Computed values

We ran r2SCAN+rVV10 on monoclinic Li₂SrCdCl₆ in C2/c and found that its electric field gradient (EFG) V_zz at lithium nuclei is 0.058 ×10²¹ V/m², its Li quadrupolar asymmetry parameter η_Q is 0.73, its absolute value of eQV_zz/h at the lithium nucleus is 0.056 MHz, its highest-frequency Li NQR line is 0.031 MHz, its electric field gradient (EFG) V_zz at strontium nuclei is 3.43 ×10²¹ V/m² and its Sr quadrupolar asymmetry parameter η_Q is 0.20. When trigonal MgInIO₆ in P-31c is calculated with DFT-r2SCAN, the electric field gradient (EFG) V_zz at oxygen nuclei is 14.0 ×10²¹ V/m², the O quadrupolar asymmetry parameter η_Q is 0.69, the absolute value of eQV_zz/h at the oxygen nucleus is 8.67 MHz and the highest-frequency O NQR line is 2.42 MHz. When Zr3NiPd2Zn3 in P-62m is calculated with DFT-r2SCAN, the electric field gradient (EFG) V_zz at zinc nuclei is -0.41 ×10²¹ V/m², the Zn quadrupolar asymmetry parameter η_Q is 0.24, the absolute value of eQV_zz/h at the zinc nucleus is 1.20 MHz and the highest-frequency Zn NQR line is 0.355 MHz. We ran DFT-r2SCAN on orthorhombic ScZrRh in Cmcm and found that its electric field gradient (EFG) V_zz at scandium nuclei is -0.92 ×10²¹ V/m², its Sc quadrupolar asymmetry parameter η_Q is 0.56, its absolute value of eQV_zz/h at the scandium nucleus is 4.88 MHz, its highest-frequency Sc NQR line is 1.01 MHz, its electric field gradient (EFG) V_zz at zirconium nuclei is 10.3 ×10²¹ V/m² and its Zr quadrupolar asymmetry parameter η_Q is 0.19.